Calculated properties

Al(CH3)2 coadsorbed with a pre-existing Cp adlayer (3.7 per nm²) on Al/Ni-terminated NiAl(110), 1.64 nm² cell by rev-vdW-DF2 (remark: an adsorbed state may be short-lived) -> shortest adsorbate-to-substrate Al–Ni bond distance 2.39 angstrom, shortest bond from adsorbate Al to surface Al 3.01 angstrom, maximum Al–C bond distance in the adsorbate 2.00 angstrom, maximum C–H bond distance in the adsorbate 1.11 angstrom